formula; space group; case; method; remark; result
WGeAs; No. 12; (010)-oriented surface, 9.8 Å film; r2SCAN; -; surface energy 1.80 J/m²
Ca2BiSbO6; R-3; W substituting for Sb, 1 in 4; optB88-vdW; -; "calculated widest gap near the Fermi level 2.003 eV; calculated gap between filled and empty levels 0.000 eV"
barium trisulfide; No. 41; (100)-oriented surface, 13.7 Å film; r2SCAN; -; electron affinity 3.03 eV
MgZn2O3; No. 164; H_i^0 defect, 48-atom cell, from the pure elements; r2SCAN; doubtful; formation energy 2.62 eV
CrNbCN; No. 160; Mo_Nb defect, 1 in 7; PBEsol+DMFT; -; "largest lasting moment of a d shell in the paramagnet 1.904 μB; largest instantaneous moment of a d shell 2.527 μB"
GdCuGa3; No. 107; (100)-oriented surface, 6.1 Å film; r2SCAN; -; "density of states within about 0.2 eV of the Fermi level 0.480 states/eV per atom; spin polarisation near the Fermi level 13.20 %; largest spin moment on one atom 6.879 μB"
ordered Sn0.25Ge0.25Si0.5O2; No. 81; v_Sn^0 defect, 48-atom cell, from the pure elements; optB86b-vdW; doubtful: it includes the strain energy of another functional's geometry; formation energy 8.65 eV
Sr2NiGe; R3m; Zn substituting for Ge, 1 in 7; r2SCAN; -; substitution energy 1.15 eV
Nb3Al5; No. 123; -; r2SCAN; -; density of states within about 0.4 eV of the Fermi level 0.401 states/eV per atom
Sr2GeAs2; No. 14; -; HSE06; doubtful; refractive index at 589 nm 3.544
Li2MnI5; No. 8; -; r2SCAN; -; largest spin moment on one atom 4.081 μB
ScSeS; P-1; (100) surface, 3.7 Å film; AM05; -; ionization energy 5.01 eV
VPdAu; No. 107; (110)-oriented surface, 7.8 Å film; LDA; -; magnetic moment 0.29 μB per atom
RhPt2Sn4; R-3m; -; PET-OMAD-S (machine-learned potential); -; "elastic constant C44 49.88 GPa; Poisson's ratio (Hill average) 0.361; longitudinal speed of sound in a polycrystal 3.885 km/s; transverse speed of sound in a polycrystal 1.814 km/s; elastic Debye temperature 222.0 K"
Hf6VBi2; No. 157; Cd_Bi defect, 1 in 6; OFR2; -; density of states within about 0.4 eV of the Fermi level 0.799 states/eV per atom
ordered W0.75Mo0.25Se0.75Te1.25; No. 156; vanadium-on-tungsten substitution (next to 6 Se), 1 in 9; r²SCAN0; doubtful; "net spin moment of the cell 1 μB; largest spin moment on one atom 1.759 μB"